Simulation summary

At the r2SCAN+rVV10 level, SiCl₄ on fluorinated wurtzite ZnO(10-10) with 11.9 F/nm² (associative (non-dissociative) adsorption at 0.75 nm⁻²) (remark: the surface is metastable, as it has a lower form; at best metastable, as a reacted form is lower in r2SCAN+rVV10) shows a d_min(Cl_ads···Zn_surf), nonbonded of 3.31 Å and a largest change in Si–Cl bond distance upon adsorption of 0.017 Å.